First-principles data

YPS4 (yttrium thiophosphate) (space group I41/acd, tetragonal), yttrium interstitial, at the allowed chemical potentials that minimize its formation energy by r²SCAN with HSE06 band edges (remark: further charges may be stable) → energy of defect formation with the Fermi level at the gap centre 2.90 eV
Ruddlesden-Popper Al2La2SrO7, missing strontium atom, at the allowed chemical potentials that minimize its formation energy by r²SCAN with HSE06 band edges → energy of defect formation with the Fermi level at the gap centre 1.89 eV